Computed values

## Pd₅Au₂Al (space group I4/mmm, no. 139)
r²SCAN results
density of states within about 0.4 eV of the Fermi energy: 0.641 states/eV per atom

## BiSb3Te6 (space group Imm2), (100) surface, 4.3 Å film
HISS results
remark: doubtful: it includes the strain energy of another functional's geometry
surface energy per unit area: 0.1 J/m^2

## MgTe, (010) film, about 14 Å thick
rMGGAC results
ionization energy: 6.4 eV

## Co₇Ni₅ (space group Pmm2, no. 25), V_Ni[0] (next to 5 Co and 7 Ni), 36-atom cell, Ni-rich
HSE06 results
remark: doubtful: it includes the strain energy of another functional's geometry
defect formation energy: 0.9 eV

## CsGaSe₂(001) surface (space group C2/c, no. 15), 11.3 Å film
GW (G₀W₀@r2SCAN) results
computed energy band gap: 4.7 eV

## sillimanite (Al2SiO5) (space group Pnma), Cu substituting for Al (6-fold site), 1 in 8
r²SCAN results
substitution energy E_sub: 7.5 eV

## SiGeS₂ (space group Cm, no. 8)
HISS results
remark: doubtful: it includes the strain energy of another functional's geometry
energy relative to the composition-weighted average of SiS and GeS in their Cmc21 forms: 9.121 meV/atom

## ScRh₄Ga₃(101̄0) surface (space group R3̄m, no. 166), 6.2 Å film
HSEsol results
computed energy band gap: 0.0 eV

## CoAl₃ (space group P1̄, no. 2), V_Al[0] (site 5 of 7), 32-atom cell
LDA results
density of states within about 0.4 eV of the Fermi energy: 0.380 states/eV per atom

## MgIrZn₂ (space group I4/mmm, no. 139)
LDA results
density of states within about 0.2 eV of the Fermi energy: 0.349 states/eV per atom
⟨vF⟩: 7.101 10⁵ m/s

## Cu₂Ga₄P₂SeS₃ (space group C2, no. 5)
PBEsol results
computed energy band gap: 0.4 eV

## Au₃Ag₂In (space group P6̄m2, no. 187)
HSE06 results
computed energy band gap: 0.0 eV